First-principles data

Formula; Symmetry; System; Functional; Remark; Result
Ti₂Sn₃SSe₉; P1; neutral sulfur-on-selenium antisite defect (site 8 of 9), 30-atom supercell; rVV10; -; "mean outward shift of the defect site's first shell of neighbours -0.053 Å; largest shift of a host atom 0.113 Å"
perovskite calcium hafnium sulfide; -; (100)-oriented surface, film thickness 10.4 Å; HSE; -; ionization potential 6.7 eV
Cs₂TaBr₆; Fm3̄m; (110)-oriented surface, film thickness 3.8 Å; GGA-PBEsol; -; work function 3.6 eV
RbAuSeS₂; C2/c; (010)-oriented surface, film thickness 12.4 Å; MS0; doubtful: it includes the strain energy of another functional's geometry; surface energy 0.1 J/m²
Au₆Cu₃Ga₂; P1̄; (100)-oriented surface, film thickness 13.7 Å; HSE; doubtful: the cells may differ in a second way, such as a distortion that only some of them made, so their differences needn't come from the stated change; density of states within about 0.2 eV of the Fermi level 0.271 states/eV per atom
CaHf₄Zn₅; P4/mmm; (110)-oriented surface, film thickness 7.0 Å; HSEsol; -; work function 4.1 eV
Ti₃Sn; I4/mmm; -; r²SCAN; -; "density of states within about 0.2 eV of the Fermi level 1.041 states/eV per atom; mean Fermi velocity 2.419 10⁵ m/s"
Ba₆Mg₂In; Fmmm; (010)-oriented surface, film thickness 14.9 Å; r²SCAN+SOC; -; density of states within about 0.2 eV of the Fermi level 0.900 states/eV per atom